First-principles data

When a C atom (in C5H7O2; bonded to H and 2 C) of reacted acetylacetone (enol) (split into C5H7O2 (on Si) and H (on O)) on dehydrated amorphous SiO<sub>2</sub> surface exposing strained silicon atoms and bearing 1.4 free OH groups per square nanometer (at a coverage of 0.69/nm²) is calculated with r2SCAN ΔSCF on r2SCAN+rVV10 geometries (remark: not checked against measurements; one small patch, and a learned potential made the glass; the surface is metastable, as it has a lower form; other products may be lower), the core-level C 1s binding-energy shift (relative to C bonded to H and 2 C in gaseous Hacac) is 0.81 eV, the initial-state part of the C 1s shift (relative to C bonded to H and 2 C in gaseous Hacac) is 1.61 eV and the final-state (screening) part of the C 1s shift (relative to C bonded to H and 2 C in gaseous Hacac) is -0.80 eV.

We ran r2SCAN ΔSCF on r2SCAN+rVV10 geometries on a C atom (in C2HF3O2; bonded to 2 O and C, and to Si of the surface) of reacted CF3COOH (inserted into a surface Si-Si bond) on Si(100)-(2×1), with one Cl on each dimer atom (coverage 0.85 per nm²) (remark: not checked against measurements; other products may be lower) and found that its core-level C 1s binding-energy shift (relative to C bonded to 2 O and C in gaseous CF3COOH) is -3.32 eV, its initial-state part of the C 1s shift (relative to C bonded to 2 O and C in gaseous CF3COOH) is -0.23 eV and its final-state (screening) part of the C 1s shift (relative to C bonded to 2 O and C in gaseous CF3COOH) is -3.09 eV.

When a C atom (in C3H9Si; bonded to 3 H and Si, and to Ru of the surface; one of 2 alike) of reacted SiMe3Cl (split into C3H9Si (on Ru) and Cl (on Ru)) on bare Ru(0001) (coverage 0.99 per nm²) is calculated with RPBE ΔSCF on r2SCAN+rVV10 geometries (remark: not checked against measurements; other products may be lower), the core-level C 1s binding-energy shift (relative to C bonded to 3 H and Si in gaseous SiMe3Cl, after adding the adsorbate-free surface's work function) is -1.60 eV.

We ran PBEsol ΔSCF on r2SCAN+rVV10 geometries on a C atom (in C4H10Ga; bonded to 2 H, C and Ga, and to Ti of the surface) of reacted GaEt3 (split into C4H10Ga (on Si and Ti) and C2H5 (on Si and Ti)) on TiSi<sub>2</sub>(001) (Strukturbericht C54, clean surface) (at a coverage of 0.64/nm²) (remark: not checked against measurements; the thin slab distorts; the surface is metastable, as it has a lower form; other products may be lower) and found that its core-level C 1s binding-energy shift (relative to C bonded to 2 H, C and Ga in gaseous GaEt3, after adding the adsorbate-free surface's work function) is -1.10 eV.

When a C atom (in CH3Al; bonded to 3 H and Al) of reacted AlHMe2 (split into CH3Al (on O), H (on Al) and CH3 (on Al)) on clean (0001)-oriented α-Al<sub>2</sub>O<sub>3</sub> surface (at a coverage of 0.73/nm²) is calculated with PBEsol ΔSCF on r2SCAN+rVV10 geometries (remark: not checked against measurements; other products may be lower), the core-level C 1s binding-energy shift (relative to C bonded to 3 H and Al in gaseous AlHMe2) is -1.52 eV.

We ran PBEsol ΔSCF on r2SCAN+rVV10 geometries on a C atom (bonded to 2 F and C) of intact adsorbed hexafluorobutadiene on hydroxylated m-HfO<sub>2</sub>(-111) with terminal and bridging OH coverages of 2.3 and 2.3 nm⁻² (at a coverage of 0.76/nm²) (remark: not checked against measurements; a bond of the surface opens) and found that its core-level C 1s binding-energy shift (relative to C bonded to 2 F and C in gaseous C4F6) is -1.63 eV.

We ran HSE06 ΔSCF on r2SCAN geometries on interstitial C in monoclinic ZrO2 (space group P21/c) (charge +2, atom: C with 2 O at 1.31 to 1.33 Å and 2 Zr at 2.37 to 2.64 Å, part of the defect) (remark: such values missed their lab check) and found that its core-level C 1s binding-energy shift (relative to interstitial C at charge +4) is -3.61 eV.

We ran HSE06 ΔSCF on a C atom (bonded to 3 Si at 1.98 to 2.00 Å; 0.0 Å from the defect's centre; 0.4 Å into the amorphous SiO2 from the interface at the Si face (0001) of 4H-SiC) at a C dangling bond (backed by three Si, a C adatom over a second-layer C) (charge 0; spin moment 1 μB; 0.4 Å into the amorphous SiO2 from the interface at the Si face (0001) of 4H-SiC) in a stack of nitrided SiO<sub>2</sub> layer on the basal faces of 4H-SiC (remark: atoms' shifts narrowly missed their lab check; one small model of the interface; the mean of any spin-split line) and found that its core-level C 1s binding-energy shift (relative to the same atom without the defect) is 0.03 eV.

We ran HSE06 ΔSCF on r2SCAN+rVV10 geometries on a C atom (in C5HF6O2; bonded to 3 F and C; one of 2 alike) of reacted hexafluoroacetylacetone (enol) (split into C5HF6O2 (on Ti) and H (on O)) on bare TiO<sub>2</sub> anatase (101) surface (at a coverage of 0.86/nm²) (remark: not checked against measurements; other products may be lower) and found that its core-level C 1s binding-energy shift (relative to C bonded to 3 F and C in gaseous Hhfac, 1.32, 1.34, 1.35 and 1.54 Å from its heavy neighbours) is -1.12 eV.

We ran HSE06 ΔSCF on r2SCAN+rVV10 geometries on a C atom (bonded to H, 2 C and Mg; one of 7 alike) of intact adsorbed MgCp2 on (0001) face of beta-Si<sub>3</sub>N<sub>4</sub> bearing 6.0 NH<sub>2</sub> and 6.0 NH species per square nanometre (at a coverage of 0.67/nm²) (remark: not checked against measurements; partly dissociated, with a bond stretched by over 18%) and found that its core-level C 1s binding-energy shift (relative to C bonded to H, 2 C and Mg in gaseous MgCp2) is -1.99 eV.

We ran RPBE ΔSCF on r2SCAN+rVV10 geometries on a C atom (bonded to 2 H, C and Al; one of 3 alike) of intact adsorbed AlEt3 on 0.25 ML O(fcc)/Ir(111)-(2×2) (at a coverage of 0.98/nm²) (remark: not checked against measurements; at best metastable, as a reacted form is lower) and found that its core-level C 1s binding-energy shift (relative to C bonded to 2 H, C and Al in gaseous AlEt3, after adding the adsorbate-free surface's work function) is -1.20 eV.